Calculated properties

Q: What does r2SCAN give for a Sc-on-Ga substitution paired with a Si-on-Ga substitution in wurtzite gallium nitride (space group #186) (charge state +1) (remark: such values missed their lab check)?
A: The initial-state N 1s binding-energy shift from the perfect crystal (one atom 3.5 Å from the defect's centre, the higher in value of 2 sorts there) is 0.50 eV.

Task: estimate the RPBE//rev-vdW-DF2 result for the reaction AlH3(N(CH3)3)* → AlH2(N(CH3)3)* + H* on Al-terminated Al3Ta(110) precovered with 7.2 Cl per nm² (1.4 nm² cell) (remark: the layer has a lower arrangement that the search missed; the surface itself rearranges; may include a further rebuilding of the surface; the clean surface's value is doubtful).
Answer: energy of the transition state less that on the clean surface, both relative to the gas 0.66 eV

Task: estimate the r2SCAN+rVV10 result for the etch step COF2(g) → COF (on 1 Al and 1 N) + F (on 1 Al), with the surface's Al-N formed, and Al-N parted (COF2 breaking its C-F bond) on clean AlN(10-10) (computational cell spanning 0.93 nm² in the surface plane) (remark: crowded by its periodic images).
Answer: zero-point correction to the reaction energy (from the separated reactants to the product) 0.03 eV

Task: estimate the ωB97M-V/SMD//B3LYP-D4 result for Ge–Ge bond rupture on HF2⁻ attack in aqueous medium (germanium represented by the cluster Ge(OH)2F–GeH3) (3 additional explicit water molecules, 1 M etchant, associative mechanism) (remark: this method missed its lab check; B3LYP-D4 and ωB97M-V disagree, so the saddle may be misplaced; ωB97M-V's barriers for Ge and SiGe are far above those from measured etch rates).
Answer: gas-phase electronic part of the Gibbs energy barrier at 25 °C -0.5 kJ/mol, continuum solvation part of the Gibbs energy barrier at 25 °C 69.3 kJ/mol, zero-point part of the Gibbs energy barrier at 25 °C 7.4 kJ/mol, thermal enthalpy part of the Gibbs energy barrier at 25 °C -0.9 kJ/mol and entropic (-TΔS) part of the Gibbs energy barrier at 25 °C 57.1 kJ/mol

Task: estimate the RPBE//rev-vdW-DF2 result for HCN adsorbed on Si-terminated Mo3Si(110) precovered with 17.7 Si per nm² (1.35 nm² cell) (remark: the same calculation in rev-vdW-DF2 missed its lab check on clean surfaces; the search may have missed a lower arrangement of the layer).
Answer: adsorption energy (negative if bound) -0.67 eV and change in adsorption energy from the clean surface (positive if weaker) 0.00 eV

Q: What does rev-vdW-DF2 give for atomic Si adsorbed on Si-terminated NiSi2(111) precovered with 5.2 CH3 per nm² (1.15 nm² of surface per periodic cell)?
A: The net Bader charge on the adsorbate is 0.09 e, the work function change on adsorption is 0.13 eV and the highest harmonic wavenumber of the adsorbate is 267 cm-1.

Task: estimate the r2SCAN+rVV10 result for an orthorhombic (Pca2_1) ZrO2(001) ferroelectric capacitor with W(110) electrodes at zero bias (8 cation planes thick, bcc W strained to fit the film, abrupt single-domain model, polarization counted from cubic fluorite, with 1/2 O removed and 1/2 F added for each outermost cation at its top interface, polarized away from the top interface) (remark: not checked against measurements).
Answer: shift of the top interface's electron barrier from the stoichiometric interface's -0.18 eV

Task: estimate the HSE06 result for a C-on-Al substitution paired with a Mg-on-Al substitution in α-alumina (global-minimum configuration found for each charge state) (remark: the supercell may bias an open shell's anisotropy; its two charges lie on unlike sites or axes; not checked against measurements).
Answer: transition level above the valence band top at a hydrostatic volume change of -1.5% (+1/0) 0.954 eV, transition level above the valence band top at a hydrostatic volume change of +1.5% (+1/0) 1.022 eV, transition level above the valence band top at -2% biaxial strain in the (001) plane (+1/0) 0.915 eV, transition level above the valence band top at +2% biaxial strain in the (001) plane (+1/0) 0.872 eV, transition level above the valence band top at -1% strain under uniaxial stress along [100] in the most favourable orientation (+1/0) 0.985 eV and transition level above the valence band top at +1% strain under uniaxial stress along [100] in the most favourable orientation (+1/0) 0.972 eV